| Formula | Symmetry | System | observed | Theory | Remark | Result |
|---|---|---|---|---|---|---|
| orthorhombic MnV2B4 | Immm | - | - | LDA | - | energy of formation -0.65 eV/atom |
| Co3CuO | Pm-3m | - | - | BEEF-vdW | - | density of states within about 0.2 eV of the Fermi level 1.342 states/eV per atom; spin polarisation near the Fermi level -89.81 %; shear modulus (Hill average) 71.61 GPa; Young's modulus (Hill average) 188.1 GPa; elastic constant C11 295.6 GPa; elastic constant C12 103.9 GPa |
| tetragonal Y2Co5Sb2 | P4/mmm | - | - | r2SCAN | doubtful | lowest optical phonon at the zone centre (negative if imaginary) 24.55 cm⁻¹ |
| tetragonal Ca2ReO4 | I4/mmm | - | - | WC | - | density of states within about 0.2 eV of the Fermi level 0.270 states/eV per atom |
| trigonal GeSeO | P31 | - | - | LDA | - | hole mass (harmonic mean over directions) 0.908 m_e |
| orthorhombic Li4FeN2 | Immm | - | - | PET-OMat-S (machine-learned potential) | - | shear modulus (Hill average) 25.76 GPa; Young's modulus (Hill average) 65.39 GPa; Poisson's ratio (Hill average) 0.269; longitudinal speed of sound in a polycrystal 6.127 km/s; transverse speed of sound in a polycrystal 3.444 km/s; elastic Debye temperature 495.7 K |
| monoclinic UCd2O5 | C2/c | +3% biaxial strain in the (001) plane | - | r2SCAN | - | energy relative to the unstrained cell 8.295 meV/atom; mean in-plane stress, positive in tension 3.200 GPa |
| BAl4P4As | R3m | - | - | HSE06 | - | density 2.751 g/cm³; mean distance to the nearest neighbour 2.259 Å; lattice constant a 3.770 Å; lattice constant c 46.72 Å; mean distance from the B site to its 4 nearest neighbours 2.186 Å |
| zinc-blende CdS | F-43m | +2.25% shear strain between [110] and [001] | unstrained CdS (P63mc): electron mass = 0.2 m_e (at Γ) | TASK | - | mean electron mass 0.21 m_e |
| D023 MnPd3 | - | - | - | PBEsol+SOC | not the ground state | computed band gap 0.00 eV |
| monoclinic MgPb2I6 | C2/m | - | - | SCAN0 | - | computed band gap 4.10 eV |
| tetragonal LaAgAuGa2 | P4/nmm | - | - | rVV10 | without LO-TO splitting | top optical phonon 204 cm-1 |
| monoclinic La2Co2SiGeP2 | P21/m | spins ferromagnetic | - | HSE06 | doubtful: it includes the strain energy of another functional's geometry | energy of formation -0.87 eV/atom |
| orthorhombic MnFe3Co3 | Fmm2 | +2.4% uniaxial strain along [010] | - | MEAM (force field) | - | energy relative to the unstrained cell 3.697 meV/atom; uniaxial stress, positive in tension 4.341 GPa |
| TaVO5 | Pmc21 | +4.5% biaxial strain in the (001) plane | - | PBEsol | - | computed smallest direct gap 1.626 eV |
| Zr2Pt2Se5Te3 | Pm | +1.6% uniaxial strain along [100] | - | OFR2 | - | density of states within about 0.4 eV of the Fermi level 0.256 states/eV per atom |